crystal	symmetry	method	remark	highest Γ-point phonon frequency [cm⁻¹]
Nb2CrZn	P4/mmm	HSE	without LO-TO splitting	263